DFT results

formula  case  theory  bond length from Fe to the ligand's carboxyl O [Å]  shortest bond length from Fe to water [Å]  longest bond length from Fe to water [Å]
[Fe(C3H3O4)(H2O)5]⁺(aq)  octahedral, quintet, ligand bound by 1 carboxyl O, protonated at carboxyl O; ligand, in any protonation state: malonate  B3LYP-D4/C-PCM with no outer waters  2.063  2.164  2.198